DFT results

According to DFT (PBEsol), In₅GaP₆ in P3m1, #156 has a hole conductivity effective mass (directional harmonic mean) of 0.149 m_0, a Hill-averaged shear modulus GH of 33.69 GPa, an aggregate Young's modulus Y (VRH) of 86.84 GPa, a c11 of 115.5 GPa and a c12 of 48.61 GPa.
At the HLE16 level, SrAcAlO₄ in I4mm, #107 (remark: doubtful) shows a hole conductivity effective mass (directional harmonic mean) of 1.835 m_0.
According to r2SCAN meta-GGA, RbIrS₂ in R3̄m, #166 has a hole conductivity effective mass (directional harmonic mean) of 0.860 m_0.
At the DFT-LDA level, In2Ga3AsP4 in Imm2 shows a hole conductivity effective mass (directional harmonic mean) of 0.112 m_0.
According to mTASK, Zn₂SiO₄ (zinc silicate) in Cmmm, #65 has a hole conductivity effective mass (directional harmonic mean) of 0.810 m_0.
According to HLE16, ordered Mg₀.₅Cd₀.₂₅Zn₀.₂₅Se in Amm2, #38 has a hole conductivity effective mass (directional harmonic mean) of 0.726 m_0.
According to DFT (PBEsol), AgLiHgSiS₄ in I4̄, #82 has a hole conductivity effective mass (directional harmonic mean) of 1.314 m_0, a Hill-averaged shear modulus GH of 18.60 GPa, an aggregate Young's modulus Y (VRH) of 50.03 GPa, a c11 of 73.24 GPa and a c12 of 50.37 GPa.
At the GLLB-SC level, SrCa₂NSb in P4/mmm, #123 shows a hole conductivity effective mass (directional harmonic mean) of 0.289 m_0.
According to r2SCAN meta-GGA, Li2BaSbP in I4mm (remark: doubtful: the gap is so narrow that the bands may be inverted) has a hole conductivity effective mass (directional harmonic mean) of 0.381 m_0.
At the DFT-LDA level, Al7As5Sb2 in R3m shows a hole conductivity effective mass (directional harmonic mean) of 0.277 m_0.
According to r2SCAN meta-GGA, CuAgGa₂Se₂Te₂ in P1, #1 has a hole conductivity effective mass (directional harmonic mean) of 0.191 m_0.
At the r2SCAN meta-GGA level, Zn3In2Se6 in R3 shows a hole conductivity effective mass (directional harmonic mean) of 0.390 m_0, a Hill-averaged shear modulus GH of 22.11 GPa, an aggregate Young's modulus Y (VRH) of 56.65 GPa, a c11 of 75.66 GPa, a c12 of 32.53 GPa and a c13 of 20.54 GPa.
At the DFT (PBEsol) level, LuScO₂S in P4mm, #99 (remark: doubtful) shows a hole conductivity effective mass (directional harmonic mean) of 1.000 m_0.
According to r2SCAN meta-GGA, VNO in P2₁/c, #14 has a hole conductivity effective mass (directional harmonic mean) of 0.796 m_0.
At the mBJ level, CdAlBiTe in R3m shows a hole conductivity effective mass (directional harmonic mean) of 0.112 m_0.
At the TASK level, Zn₂PBr in I4̄2d, #122 (remark: doubtful) shows a hole conductivity effective mass (directional harmonic mean) of 0.773 m_0.
According to r2SCAN meta-GGA, CsKLuInCl₆ in R3, #146 (remark: doubtful) has a hole conductivity effective mass (directional harmonic mean) of 1.069 m_0.
At the DFT (PBEsol) level, MgPb4S4Se in C2/m shows a hole conductivity effective mass (directional harmonic mean) of 0.197 m_0, a Hill-averaged shear modulus GH of 29.70 GPa, an aggregate Young's modulus Y (VRH) of 75.24 GPa, a Poisson's ratio (Hill) of 0.267, a longitudinal acoustic velocity (polycrystalline average) of 3.617 km s⁻¹ and a transverse sound velocity vt of the polycrystalline aggregate of 2.040 km s⁻¹.
At the r2SCAN meta-GGA level, CuAu-ordered Ga₀.₅Al₀.₅N in P4̄m2, #115 (external pressure of 4 GPa) shows a hole conductivity effective mass (directional harmonic mean) of 0.559 m_0.
According to optB86b-vdW, ordered In₀.₄Ga₀.₂Al₀.₄Sb in I4̄m2, #119 (remark: doubtful: the gap is so narrow that the bands may be inverted) has a hole conductivity effective mass (directional harmonic mean) of 0.045 m_0.
According to r2SCAN meta-GGA, ordered K₀.₂₅Na₀.₂₅Li₀.₅BeSb in C2/m, #12 has a hole conductivity effective mass (directional harmonic mean) of 0.296 m_0, a Hill-averaged shear modulus GH of 26.96 GPa, an aggregate Young's modulus Y (VRH) of 64.89 GPa, a largest normal-mode wavenumber at the simulation cell's Brillouin-zone center of 536.3 cm^-1, a Poisson's ratio (Hill) of 0.203 and a longitudinal acoustic velocity (polycrystalline average) of 4.322 km s⁻¹.
At the DFT (PBEsol) level, ordered Rb₀.₅Na₀.₅ZnSb in P3̄m1, #164 shows a hole conductivity effective mass (directional harmonic mean) of 0.103 m_0, a Hill-averaged shear modulus GH of 20.18 GPa, an aggregate Young's modulus Y (VRH) of 48.89 GPa, a c11 of 96.05 GPa and a c12 of 28.67 GPa.
At the LDA (VWN) level, cubic perovskite CsHgF₃ (biaxial ε∥ = -1.2%, (111) plane) (remark: doubtful) shows a hole conductivity effective mass (directional harmonic mean) of 0.794 m_0.
According to r²SCAN+rVV10, PbHgSe₂ in R3m, #160 (remark: doubtful) has a hole conductivity effective mass (directional harmonic mean) of 1.041 m_0.
According to DFT (PBEsol), K3ScCl6 in R-3 (remark: doubtful) has a hole conductivity effective mass (directional harmonic mean) of 7.102 m_0.
At the r2SCAN meta-GGA level, half-Heusler TiIrAs shows a hole conductivity effective mass (directional harmonic mean) of 0.399 m_0.
According to rMS-RPBEl, Mg₃SnSe₄ in I4̄2m, #121 has a hole conductivity effective mass (directional harmonic mean) of 0.780 m_0.
At the BLYP+D3 level, KBa₂PO in P4/mmm, #123 shows a hole conductivity effective mass (directional harmonic mean) of 0.199 m_0.
According to r2SCAN meta-GGA, NaBiS₂ (sodium bismuth sulfide) in R3m, #160 has a hole conductivity effective mass (directional harmonic mean) of 0.912 m_0.
At the DFT (PBEsol) level, Mg2CdZnTe4 in I-4 shows a hole conductivity effective mass (directional harmonic mean) of 0.289 m_0, a Hill-averaged shear modulus GH of 14.36 GPa, an aggregate Young's modulus Y (VRH) of 38.53 GPa, a c11 of 52.49 GPa and a c12 of 34.33 GPa.
At the HSE06 hybrid DFT level, RbSnInBr2Cl4 in C2 (remark: doubtful) shows a hole conductivity effective mass (directional harmonic mean) of 3.755 m_0.
At the GLLB-SC level, B6As5N in P31m shows a hole conductivity effective mass (directional harmonic mean) of 0.335 m_0.